First-principles data

## bixbyite indium oxide, V$_\text{In}$-mediated Mg$_\text{In}$ diffusion, path: the lowest for long-range travel, charge -4
PBEsol results
remark: the pair may not be bound; a rival form or path lies close; not checked against measurements
lowest eigenvalue of the saddle-point elastic dipole tensor relative to the orientation-averaged ground state (positive for lattice expansion): -3.6 eV
second-largest eigenvalue of the migration dipole tensor P$_{sad}$ − ⟨P$_{gs}$⟩, ground state averaged over its orientations, positive sign for dilation: 0.0 eV
ΔP$_{max}$, largest principal elastic dipole of the transition state after subtracting the orientation-averaged ground-state dipole (positive for dilatation of the crystal): 11.5 eV

## cubic carbon in Fd$\bar{3}$m, No. 227, Cl interstitial migration, path: the lowest for long-range travel, charge -1
PBEsol results
remark: a change of spin could lower the barrier; the same calculation in r2SCAN missed its lab check
lowest eigenvalue of the saddle-point elastic dipole tensor relative to the orientation-averaged ground state (positive for lattice expansion): -19.5 eV
second-largest eigenvalue of the migration dipole tensor P$_{sad}$ − ⟨P$_{gs}$⟩, ground state averaged over its orientations, positive sign for dilation: 14.3 eV
ΔP$_{max}$, largest principal elastic dipole of the transition state after subtracting the orientation-averaged ground-state dipole (positive for dilatation of the crystal): 15.1 eV

## β-Si3N4 in P63/m, In migration by the interstitial mechanism, path: the lowest for long-range travel along one line, charge +1
PBEsol results
remark: not checked against measurements
lowest eigenvalue of the saddle-point elastic dipole tensor relative to the orientation-averaged ground state (positive for lattice expansion): -0.5 eV
second-largest eigenvalue of the migration dipole tensor P$_{sad}$ − ⟨P$_{gs}$⟩, ground state averaged over its orientations, positive sign for dilation: 0.2 eV
ΔP$_{max}$, largest principal elastic dipole of the transition state after subtracting the orientation-averaged ground-state dipole (positive for dilatation of the crystal): 0.2 eV

## zincblende indium phosphide, V$_\text{In}$-mediated Si$_\text{In}$ diffusion, path: the lowest for long-range travel, charge -2
PBEsol results
remark: the same calculation in r2SCAN missed its lab check
lowest eigenvalue of the saddle-point elastic dipole tensor relative to the orientation-averaged ground state (positive for lattice expansion): -4.6 eV
second-largest eigenvalue of the migration dipole tensor P$_{sad}$ − ⟨P$_{gs}$⟩, ground state averaged over its orientations, positive sign for dilation: -3.6 eV
ΔP$_{max}$, largest principal elastic dipole of the transition state after subtracting the orientation-averaged ground-state dipole (positive for dilatation of the crystal): 4.2 eV